Computed values

an O vacancy near the interface of SiO2 on the polar faces of 4H-SiC, 3.1 Å into the amorphous SiO2 from interface 1, the Si face, (0001), of 4H-SiC against SiO2, total charge 0, reaction: Si-Si + a free H atom → Si• + H-Si, or a bridge of H by RPBE + transition-state theory with a kT/h prefactor (remark: one path at one site in one model; the reactants have a lower arrangement; not checked against measurements) → common logarithm of the forward rate coefficient in s⁻¹, with zero-point correction, at 125 °C 7.5, common logarithm of the forward rate coefficient in s⁻¹, with zero-point correction, at 400 °C 10.0
threefold-coordinated Al with a dangling bond (bonded to three N) near Si3N4/Al0.25Ga0.75N interfaces on polar Al0.25Ga0.75N faces, 0.7 Å into the Al0.25Ga0.75N from interface 1, the metal face, (0001), of Al0.25Ga0.75N against Si3N4, total charge 0, reaction: Al-H → bare Al + H on a nearby anion by HISS + transition-state theory with a kT/h prefactor (remark: one path at one site in one model; not checked against measurements) → common logarithm of the forward rate coefficient in s⁻¹, with zero-point correction, at 125 °C -19.3, common logarithm of the forward rate coefficient in s⁻¹, with zero-point correction, at 400 °C -5.9
Si₂Ge≡Ge• centre near the SiO2/relaxed Si0.25Ge0.75(001) interface, 1.4 Å into the Si0.25Ge0.75 from interface 1, total charge 0, reaction: Ge• + HCl → Ge-Cl + H by r2SCAN + transition-state theory with a kT/h prefactor (remark: one path at one site in one model; the released atom ends up bonded, not free; not checked against measurements) → common logarithm of the forward rate coefficient in s⁻¹, with zero-point correction, at 125 °C 3.4, common logarithm of the forward rate coefficient in s⁻¹, with zero-point correction, at 400 °C 7.5, common logarithm of the zero-point-corrected back-reaction rate in s⁻¹ at 125 °C 0.7, common logarithm of the zero-point-corrected back-reaction rate in s⁻¹ at 400 °C 5.9
non-defective Si-O bond near the interface of a HfO2/SiO2 bilayer on Si(110), 1.0 Å into the amorphous SiO2 from interface 1, the upper (110) face of Si against SiO2, total charge 0, reaction: among the atoms of Si-O + H2, a step that breaks H-H and forms O-H and Si-H by r2SCAN + transition-state theory with a kT/h prefactor (remark: one path at one site in one model; a more direct path may be much lower; may include a change elsewhere in the stack; the reactants have a lower arrangement; not checked against measurements) → common logarithm of the forward rate coefficient in s⁻¹, with zero-point correction, at 125 °C -5.2, common logarithm of the forward rate coefficient in s⁻¹, with zero-point correction, at 400 °C 2.4
Si₂Ge≡Ge• centre near the SiO2/relaxed Si0.5Ge0.5(001) interface, 0.5 Å into the Si0.5Ge0.5 from interface 2, total charge 0, reaction: Ge-H → H in one of that atom's back bonds by r2SCAN + transition-state theory with a kT/h prefactor (remark: one path at one site in one model; the same calculation in HSE06 missed its lab check) → common logarithm of the forward rate coefficient in s⁻¹, with zero-point correction, at 125 °C -4.3, common logarithm of the forward rate coefficient in s⁻¹, with zero-point correction, at 400 °C 3.0
regular Si-O bond in the near-interface region of SiO2 on the (001) surface of Si0.75Ge0.25 strained to Si, 0.6 Å into the Si0.75Ge0.25 from interface 1, total charge 0, reaction: Si-O + NH3 → Si-NH2 + H-O by r2SCAN + transition-state theory with a kT/h prefactor (remark: one path at one site in one model; the bonds that change differ from those named; not checked against measurements) → common logarithm of the forward rate coefficient in s⁻¹, with zero-point correction, at 125 °C -8.5, common logarithm of the forward rate coefficient in s⁻¹, with zero-point correction, at 400 °C 0.5
a Si dangling bond (backed by three O) near the interface of SiO2 on Si(110), 4.3 Å into the amorphous SiO2 from interface 2, total charge 0, reaction: Si-H + HF → Si-F + H2 by HSE06 + transition-state theory with a kT/h prefactor (remark: one path at one site in one model; the reactants have a lower arrangement; not checked against measurements) → common logarithm of the forward rate coefficient in s⁻¹, with zero-point correction, at 125 °C -2.2, common logarithm of the forward rate coefficient in s⁻¹, with zero-point correction, at 400 °C 4.2
dangling bond on a Ga atom back-bonded to two As and one O, near the interface between Al2O3 and In0.5Ga0.5As(001) terminated by cations, 0.5 Å into the In0.5Ga0.5As from interface 1, the upper cation-terminated (001) face of In0.5Ga0.5As against Al2O3, total charge 0, reaction: Ga-H + H′2 → Ga-H′ + HH′ by RPBE + transition-state theory with a kT/h prefactor (remark: one path at one site in one model; not checked against measurements) → common logarithm of the forward rate coefficient in s⁻¹, with zero-point correction, at 125 °C -2.1, common logarithm of the forward rate coefficient in s⁻¹, with zero-point correction, at 400 °C 4.3, common logarithm of the zero-point-corrected back-reaction rate in s⁻¹ at 125 °C -2.9, common logarithm of the zero-point-corrected back-reaction rate in s⁻¹ at 400 °C 3.8
O vacancy near the SiO2/GaN interface, polar faces of GaN, 5.5 Å into the amorphous SiO2 from interface 2, the N face, (000-1), of GaN against SiO2, total charge 0, reaction: Si-Si + H2 → Si-H + H-Si by HISS + transition-state theory with a kT/h prefactor (remark: one path at one site in one model; may include a change elsewhere in the stack; not checked against measurements) → common logarithm of the forward rate coefficient in s⁻¹, with zero-point correction, at 125 °C -14.7, common logarithm of the forward rate coefficient in s⁻¹, with zero-point correction, at 400 °C -3.2, common logarithm of the zero-point-corrected back-reaction rate in s⁻¹ at 125 °C -30.9, common logarithm of the zero-point-corrected back-reaction rate in s⁻¹ at 400 °C -12.8